Calculated properties

- Si-for-C substitution in the near-interface region of SiO₂ on polar-oriented 4H-SiC, 3.0 Å into the 4H-SiC from interface 2, the C face, (000-1), of 4H-SiC against SiO2, at a site bonded to 4 Si, Fermi level at the VBM of 4H-SiC, against Si and graphite: HISS (remark: one site in one model; not checked against measurements) E_form(q = +1) 2.87 eV, E_form(q = 0) 3.33 eV, E_form(q = -1) 7.25 eV, E_form(q = -2) 10.67 eV
- CH₃N(CH)CH₂CH₂N(CH₃)CH₃/CoAl(110) with mixed Al/Co termination: r²SCAN+rVV10//rev-vdW-DF2 (remark: the same calculation in rev-vdW-DF2 missed its lab check; some starts fell apart, so it may be short-lived; the slab's lower magnetic state isn't used) E_form (ref. CH₄(g), NH₃(g), H₂(g)) 5.58 eV